First-principles data

crystal; system; method; remark; vibrational frequency in the harmonic approximation [cm^-1]
silicon (001) (clean, 2x1 reconstruction); gain peak (mostly the symmetric C-H stretch of CH3 bonded to Si) in the infrared difference spectrum (after less before, reacting groups only, field normal to the surface, 20 cm-1 line width) of the step SiH3CH3(g) → SiH2CH3* + H* (at neighbouring atoms of two dimers in one row (bare Si and bare Ge)), cell area 2.4 nm²; r2SCAN+rVV10; the product may have lower forms; 3007